Computed values

With DFT-HSE06, we obtain for a copper interstitial next to boron substituting for silicon in quartz (silicon dioxide) [P3221, #154] (charge +1, spin 1/2, about C1 symmetry, nucleus: Si with 4 O at 1.60 to 1.66 Å, 3.4 Å from the atom with the most spin) a net spin within the atom's Voronoi cell of 0.003 electrons, a spin-up minus spin-down s occupation in the atom's PAW sphere of 0.001 electrons, a p contribution to the site's PAW-sphere spin magnetisation of 0.001 electrons and a d-orbital spin population in the atom's PAW sphere of 0.001 electrons. Calculations on an oxygen monovacancy next to titanium substituting for hafnium in baddeleyite-type hafnium dioxide (charge -1, spin 1/2, on the O site with 3 Hf at a mean 2.08 Å, about C1 symmetry, nucleus: Hf with 6 O at 2.03 to 2.28 Å, 3.79 Å from the atom with the most spin) with r2SCAN on HSE06 geometries yield a net spin within the atom's Voronoi cell of -0.100 electrons. With DD-PBE0 on HSE06 geometries, we obtain for a silicon monovacancy next to phosphorus substituting for silicon in 4H-carborundum [P63mc, #186] (4H polytype, charge 0, spin 3/2, on the hexagonal site of Si and the quasi-cubic site of Si, about Cs symmetry, nucleus: Si with 4 C at 1.84 to 1.91 Å, 1.84 Å from the atom with the most spin, mean of 2 alike) a net spin within the atom's Voronoi cell of 0.012 electrons. With r2SCAN on HSE06 geometries, we obtain for a cobalt interstitial next to a substitutional aluminum atom in elemental silicon (charge 0, spin 1, about C3v symmetry, nucleus: Co with 1 Al at 2.42 Å and 9 Si at 2.47 to 2.77 Å, part of the defect and with the most spin) a net spin within the atom's Voronoi cell of 1.619 electrons. With PBEsol on HSE06 geometries, we obtain for phosphorus substituting for nitrogen in β-trisilicon tetranitride [P63/m, #176] (charge +1, spin 1/2, on the N site with 3 Si at a mean 1.73 Å, about C3h symmetry, nucleus: Si with 3 N at 1.70 to 1.71 Å and 1 P at 2.12 Å, 2.12 Å from the atom with the most spin, mean of 3 alike) (remark: this charge is never the stable one) a net spin within the atom's Voronoi cell of 0.013 electrons.